Calculated properties

r2SCAN+rVV10 predicts that the reaction O-[C3H9Si]* + WF6 → O-WF5* + [C3H9Si]F at a full inhibitor layer of (dimethylamino)trimethylsilane (bound by SiMe3(NMe2) + H* → SiC3H9* + C2H7N; 2.8 per nm²), less one molecule per cell, on a-SiO2 slab with 4.1 surface OH per nm² (lateral cell area: 1.45 nm²) (remark: one patch of a glass that a learned potential made; the slab has a lower form) has a partial charge of the reacting O atom at the transition state from Bader analysis of -1.46 e, a partial charge of the reacting Si atom at the transition state from Bader analysis of 2.98 e, a partial charge of the reacting W atom at the transition state from Bader analysis of 3.45 e and a partial charge of the reacting F atom at the transition state from Bader analysis of -0.74 e.